Computed values

model ruthenium native oxide, disordered RuO₂ on Ru(0001), OH density 3.8 per nm², reaction C2H3O2* → CH3* + CO2 at a full inhibitor layer of acetic acid (bound by AcOH + OH* → C2H3O2* + H2O; 3.8 per nm²), 1.57 nm² cell
functional: transition-state theory on optB88-vdW//r2SCAN+rVV10
remark: r2SCAN+rVV10 missed its lab check on layers' densities and losses; a higher saddle may lie on the way; a structure isn't fully relaxed; faster ways of decomposing weren't searched; its electronic state is in doubt; one patch of a glass that a learned potential made; the loss may only thin the layer
log10 of the site-normalised net rate (s⁻¹) at 150 °C, parallel reactions not considered: -8.7
log10 of the site-normalised net rate (s⁻¹) at 250 °C, parallel reactions not considered: -4.5
log10 of the site-normalised net rate (s⁻¹) at 350 °C, parallel reactions not considered: -1.6
log10 of the site-normalised net rate (s⁻¹) at 450 °C, parallel reactions not considered: 0.6

bare TiN(100) slab, reaction Mo(CO)6 → Mo(CO)5* + CO* at a full inhibitor layer of butylphosphonic acid (bound by BuPO3H2 → PC4H10O3* + ½ H2; 5.6 per nm²), 1.78 nm² cell, gas at 10 Pa
functional: transition-state theory on r2SCAN+rVV10
remark: not checked against measurements; a surface atom is drawn up, over an unknown barrier; from a constrained structure, not a true saddle; its electronic state is in doubt; the final products' energy is unknown; with estimated vibrations
log10 of the site-normalised net rate (s⁻¹) at 150 °C, parallel reactions not considered: -102.6
log10 of the site-normalised net rate (s⁻¹) at 250 °C, parallel reactions not considered: -83.3
log10 of the site-normalised net rate (s⁻¹) at 350 °C, parallel reactions not considered: -70.2

Si(100)-(2×1), with one OH and one H on each dimer, and every OH on the same side of the row, reaction O-H* + HfCp(NMe2)3 → O-Hf(NMe2)3* + CpH (HfCp(NMe2)3 = (cyclopentadienyl)tris(dimethylamido)hafnium), 1.18 nm² cell, gas at 10 Pa
functional: transition-state theory on rev-vdW-DF2//r2SCAN+rVV10
remark: this method missed its lab check on sticking probabilities; a higher saddle may lie on the way; a lower path may exist; with estimated vibrations
log10 of the site-normalised net rate (s⁻¹) at 150 °C, parallel reactions not considered: -4.3
log10 of the site-normalised net rate (s⁻¹) at 250 °C, parallel reactions not considered: -4.1
log10 of the site-normalised net rate (s⁻¹) at 350 °C, parallel reactions not considered: -3.9
log10 of the site-normalised net rate (s⁻¹) at 450 °C, parallel reactions not considered: -3.8

amorphous HfO2 with 6.7 OH per nm², reaction C8H17S* + H* → OctSH at a full inhibitor layer of 1-octanethiol (bound by OctSH + OH* → C8H17S* + H2O; 4.2 per nm²), 1.19 nm² cell
functional: transition-state theory on r2SCAN+rVV10
remark: this method missed its lab check on layers' densities and losses; one patch of a glass that a learned potential made; the loss may only thin the layer
log10 of the site-normalised net rate (s⁻¹) at 150 °C, parallel reactions not considered: 3.5
log10 of the site-normalised net rate (s⁻¹) at 250 °C, parallel reactions not considered: 6.7
log10 of the site-normalised net rate (s⁻¹) at 350 °C, parallel reactions not considered: 8.7
log10 of the site-normalised net rate (s⁻¹) at 450 °C, parallel reactions not considered: 9.8

OH-terminated amorphous SiO₂ (4.1 OH nm⁻²), reaction O-[C3H9Si]* + SiH2I2 → O-SiH2I* + [C3H9Si]I at a full inhibitor layer of (dimethylamino)trimethylsilane (bound by SiMe3(NMe2) + H* → SiC3H9* + C2H7N; 2.8 per nm²), 1.45 nm² cell, gas at 10 Pa
functional: transition-state theory on rev-vdW-DF2//r2SCAN+rVV10
remark: not checked against measurements; one patch of a glass that a learned potential made; the slab has a lower form; with estimated vibrations
log10 of the site-normalised net rate (s⁻¹) at 250 °C, parallel reactions not considered: -19.6
log10 of the site-normalised net rate (s⁻¹) at 400 °C, parallel reactions not considered: -15.5
log10 of the site-normalised net rate (s⁻¹) at 550 °C, parallel reactions not considered: -12.8

bare W(110) surface, reaction HfI4 → HfI3* + I* at a full inhibitor layer of aniline (bound by aniline → C6H6N* + ½ H2; 2.7 per nm²), less one molecule per cell,, 1.48 nm² cell, gas at 10 Pa
functional: transition-state theory on optB88-vdW//r2SCAN+rVV10
remark: not checked against measurements; other bonds change too; with estimated vibrations
log10 of the site-normalised net rate (s⁻¹) at 150 °C, parallel reactions not considered: 3.9
log10 of the site-normalised net rate (s⁻¹) at 250 °C, parallel reactions not considered: 3.9
log10 of the site-normalised net rate (s⁻¹) at 350 °C, parallel reactions not considered: 3.9

amorphous Si3N4 with 4.3 NH2 and 4.3 NH per nm², reaction C8H18O3P* + H* → C8H18 + HO3P* at a full inhibitor layer of octylphosphonic acid (bound by OctPO3H2 + NH2* → PC8H18O3* + NH3; 4.3 per nm²), 1.16 nm² cell
functional: transition-state theory on optB88-vdW//r2SCAN+rVV10
remark: r2SCAN+rVV10 missed its lab check on layers' densities and losses; its edge-sharing tetrahedra may be unusually reactive; one patch of a glass that a learned potential made; other bonds change too; the slab has a lower form
log10 of the site-normalised net rate (s⁻¹) at 150 °C, parallel reactions not considered: -18.6
log10 of the site-normalised net rate (s⁻¹) at 250 °C, parallel reactions not considered: -11.9
log10 of the site-normalised net rate (s⁻¹) at 350 °C, parallel reactions not considered: -7.8
log10 of the site-normalised net rate (s⁻¹) at 450 °C, parallel reactions not considered: -4.8

AlN(0001), with NH2 on three in four of the top Al atoms and NH3 on the rest, carrying the product of N-H* + MoOCl4 → N-MoOCl3* + HCl, reaction MoOCl3* + H2 → MoHCl3(OH)*, 1.00 nm² cell, gas at 10 Pa
functional: transition-state theory on ωB97M-V//r2SCAN+rVV10
remark: not checked against measurements; the polar slab has an unscreened field; the precursor's own reaction is doubtful; the product can fall back, so it assumes a further step that takes 1 s; with estimated vibrations
log10 of the site-normalised net rate (s⁻¹) at 150 °C, parallel reactions not considered: -22.0
log10 of the site-normalised net rate (s⁻¹) at 250 °C, parallel reactions not considered: -17.2
log10 of the site-normalised net rate (s⁻¹) at 350 °C, parallel reactions not considered: -14.2
log10 of the site-normalised net rate (s⁻¹) at 450 °C, parallel reactions not considered: -13.4

bare Cu(111) surface, reaction C3H7O* + H2 → iPrOH + H* at a full inhibitor layer of isopropanol (bound by iPrOH → C3H7O* + ½ H2; 3.4 per nm²), 1.48 nm² cell, gas at 10 Pa
functional: transition-state theory on r2SCAN+rVV10
remark: this method missed its lab check on layers' densities and losses
log10 of the site-normalised net rate (s⁻¹) at 150 °C, parallel reactions not considered: -2.9
log10 of the site-normalised net rate (s⁻¹) at 250 °C, parallel reactions not considered: -1.8
log10 of the site-normalised net rate (s⁻¹) at 350 °C, parallel reactions not considered: -1.1
log10 of the site-normalised net rate (s⁻¹) at 450 °C, parallel reactions not considered: -0.5

hydroxylated hexagonal La2O3(0001), with 10.0 OH per nm², reaction Ru(tmm)(CO)3 → Ru(tmm)(CO)2* + CO (Ru(tmm)(CO)3 = tricarbonyl(trimethylenemethane)ruthenium) at a full inhibitor layer of aniline (bound by aniline + OH* → C6H6N* + H2O; 3.3 per nm²), less one molecule per cell,, 1.20 nm² cell, gas at 10 Pa
functional: transition-state theory on HSE06-D3(BJ)//r2SCAN+rVV10
remark: not checked against measurements; the slab has a lower form; the surface has many forms, and lower ones may exist; with estimated vibrations
log10 of the site-normalised net rate (s⁻¹) at 150 °C, parallel reactions not considered: -15.1
log10 of the site-normalised net rate (s⁻¹) at 250 °C, parallel reactions not considered: -12.5
log10 of the site-normalised net rate (s⁻¹) at 350 °C, parallel reactions not considered: -10.7

wurtzite CoO(0001) with 5.7 bridging OH per nm² (a model of cobalt's native oxide), reaction O-H* + Ru(EtCp)2 → O-Ru(EtCp)* + EtCpH (Ru(EtCp)2 = bis(ethylcyclopentadienyl)ruthenium) at a full inhibitor layer of 3-hexyne (bound by hexyne + H* → C6H11*; 2.8 per nm²), less one molecule per cell,, 1.40 nm² cell, gas at 10 Pa
functional: transition-state theory on HSE06-D3(BJ)//r2SCAN+rVV10
remark: not checked against measurements; with estimated vibrations
log10 of the site-normalised net rate (s⁻¹) at 150 °C, parallel reactions not considered: -28.2
log10 of the site-normalised net rate (s⁻¹) at 250 °C, parallel reactions not considered: -23.0
log10 of the site-normalised net rate (s⁻¹) at 350 °C, parallel reactions not considered: -19.4

amorphous Si₂N₂O surface terminated with 1.7 NH₂, 3.4 OH and 3.4 NH groups per nm², reaction O-H* + MoCl5 → O-MoCl4* + HCl, 1.18 nm² cell, gas at 10 Pa
functional: transition-state theory on HSE06-D3(BJ)//r2SCAN+rVV10
remark: r2SCAN+rVV10 missed its lab check on sticking probabilities; includes a surface proton's move; its edge-sharing tetrahedra may be unusually reactive; one patch of a glass that a learned potential made; the products lie above the transition state; the saddle may be that of another motion; the slab has a lower form
log10 of the site-normalised net rate (s⁻¹) at 150 °C, parallel reactions not considered: 1.6
log10 of the site-normalised net rate (s⁻¹) at 250 °C, parallel reactions not considered: 3.8
log10 of the site-normalised net rate (s⁻¹) at 350 °C, parallel reactions not considered: 4.1
log10 of the site-normalised net rate (s⁻¹) at 450 °C, parallel reactions not considered: 4.1